Computed values

At the r2SCAN meta-GGA level, WMoO6 [P4/nmm] (+1% isotropic strain within the (001) plane) shows a mean in-plane stress σ_∥ (positive = tensile) of 4.353 GPa.
At the GW (G₀W₀@PBE) level, InAl2P3 [P3m1] ([1-100] axis strained by +2%, remaining dimensions unchanged) shows a calculated minimum direct band gap of 2.248 eV.